Computed values

1. zinc-blende InP (F-43m), Cl on P's site, neutral, Cl relaxed off the site, like an interstitial beside a vacancy: DFT (PBEsol) (remark: rough, as an atom is too loosely held to be harmonic) minimum principal value of the onsite force-constant tensor Φ_ii of the chlorine atom 0.4 eV/Å², on-site force constant of Cl along the intermediate principal axis 2.8 eV/Å², largest eigenvalue of the on-site force-constant matrix of Cl 6.6 eV/Å²
2. gallium phosphide (GaP), chlorine dopant on a phosphorus site, uncharged defect, chlorine relaxed away from the ideal site: r2SCAN meta-GGA (remark: rough, as an atom is too loosely held to be harmonic) minimum principal value of the onsite force-constant tensor Φ_ii of the chlorine atom 1.2 eV/Å², on-site force constant of Cl along the intermediate principal axis 4.6 eV/Å², largest eigenvalue of the on-site force-constant matrix of Cl 7.9 eV/Å²